Simulation summary

Compound  Space group  System  Theory  Result  measured
monoclinic HfO2  C2/m  (100) in-plane biaxial strain of -0.8%  vdW-DF2  hole effective mass (harmonic mean over directions) 3.468 m₀; ΔE vs. the undeformed cell 1.516 meV/atom; mean in-plane normal stress in the tension-positive convention -2.009 GPa  -
rhombohedral LaO3Rh  R-3c  using the LaCoO3 cell parameters  WC  calculated minimum direct energy gap 0.685 eV  unstrained LaO3Rh (perovskite, Pnma): band gap 1.6 eV (approximate value)
tetragonal ordered Cd0.2Zn0.8Se  I-4m2  uniaxial strain ∥ [001]: -1%  DFT-PBE  volume 25 Å³ per atom  -
rhombohedral N4PSc5  R-3m  -  DFT-PBE  bulk modulus B_0 169 GPa  -